{"formula": "chalcopyrite magnesium germanium arsenide", "xc": "HSE06", "calculated smallest valence-to-conduction band separation at the same k-point [eV]": 1.51, "calculated band-gap energy (incl. SOC) [eV]": 1.45, "density ρ [g/cm3]": 4.15, "energy relative to competing phases [meV atom⁻¹]": 8}
{"formula": "Mg3WO6", "sg": "R-3", "xc": "r2SCAN", "aa component of the lattice thermal conductivity tensor at 300 K (BTE with r2SCAN force constants) [W m⁻¹ K⁻¹]": 3.79, "r2SCAN lattice thermal conductivity κL in the b direction at 300 K from the phonon Boltzmann equation [W m⁻¹ K⁻¹]": 3.79, "phonon thermal conductivity along the c axis at 300 K from r2SCAN Boltzmann transport calculations [W m⁻¹ K⁻¹]": 3.38, "cutoff MFP giving half of the total lattice thermal conductivity at 300 K by the BTE with the r2SCAN meta-GGA [nm]": 27.5, "isotope-pure κph at T = 300 K, averaged over directions (BTE, r2SCAN) [W m⁻¹ K⁻¹]": 3.67, "4-phonon to total scattering rate ratio for heat-carrying modes (phonon BTE, r2SCAN, 300 K) [%]": 7.6}
{"formula": "LaMg2Ni9", "sg": "R-3m", "xc": "r2SCAN, Reuss's bound at 300 K", "BR (300 K, r2SCAN) [GPa]": 131.1}
{"formula": "CsCl-type MnZn", "xc": "r2SCAN+DMFT at 600 K with a fixed double counting, paramagnetic, with an assumed rate for phonons", "ρ (paramagnetic, DMFT, T = 600 K) [uOhm cm]": 242}
{"formula": "W2AlSi3", "sg": "P4mm", "xc": "PBEsol", "phonon contribution to the resistivity at T = 300 K along the best-conducting axis [uOhm cm]": 17.41, "ρ_max/ρ_min over crystal directions": 3.30, "Ziman resistivity ρe-ph at T = 77 K [uOhm cm]": 2.51, "phonon-limited (1/ρ)(dρ/dT) at T = 300 K [% per K]": 0.399, "Drude scattering time τ at 300 K [fs]": 17.9, "DFT-PBEsol intraband plasma frequency [eV]": 3.47}
{"formula": "Cu2ZnSnTe3Se", "sg": "Cm", "xc": "Meep, on r2SCAN+rVV10", "polarization contrast ratio of the wire grid at a wavelength of 365 nm [dB]": 23.8, "transmittance of the wire-grid polarizer at 365 nm [%]": 68}
{"formula": "BaMg5As4", "sg": "P-3m1", "case": "temperature: 300", "xc": "Boltzmann equation in the hybrid HSE06", "average lattice thermal conductivity at 300 K from the Boltzmann transport equation (HSE06) [W m⁻¹ K⁻¹]": 1.45, "lattice contribution to the thermal conductivity at 300 K, minimized over direction (Boltzmann equation, HSE06 hybrid functional) [W m⁻¹ K⁻¹]": 1.42, "κL anisotropy (max/min) at 300 K from the HSE06 phonon BTE": 1.03, "average phonon broadening relative to mode frequency at 300 K from the BTE with the HSE06 hybrid functional [%]": 4.00, "HSE06 BTE fraction of phonon thermal conductivity arising from intermode tunneling at 300 K [%]": 13.64}
{"formula": "As2P3Se9", "sg": "P21/c", "xc": "HSE06, with r2SCAN's spin-orbit correction", "calculated absorber energy bandgap (Eg) in the photodiode [eV]": 2.20}
{"formula": "potassium hexafluorogallate", "sg": "Fm-3m", "xc": "r2SCAN+rVV10", "modulus of rigidity [GPa]": 10, "elastic modulus [GPa]": 29}
{"formula": "UNi4Al", "sg": "F-43m", "xc": "LDA", "calculated E_gap [eV]": 0.00}
{"formula": "Sc3AuO(101)", "sg": "I4/mcm", "xc": "r2SCAN+rVV10", "γ_surf [J/m^2]": 1.91}
{"formula": "Y4C5", "sg": "Pbam", "xc": "r2SCAN+rVV10, for the best-conducting or the mean polarisation", "remark": "above a zero of ε1 at 1.51 eV that is too damped to count", "ħω_p of the lowest plasmon (most conductive polarisation or polarisation average) [eV]": 12.69}